Computed values

tetragonal InAu2Y3 (P4/mmm, no. 123), (100) biaxial strain, ε = -1% | MS-B86bl | calculated band gap 0.0 eV
CrB-type yttrium monosilicide, uniaxial [010] strain of -3% | HSE06 (remark: without LO-TO splitting) | top optical phonon 365 cm⁻¹
rhombohedral AlCu2Y (R-3m, no. 166) | PET-MAD-S 1.6 (machine-learned potential) | bulk modulus 78 GPa
tetragonal Ni2LaP2 (I4/mmm, no. 139), external pressure of 2.5 GPa | SCAN | density of states within about 0.2 eV of the Fermi level 0.355 states/eV per atom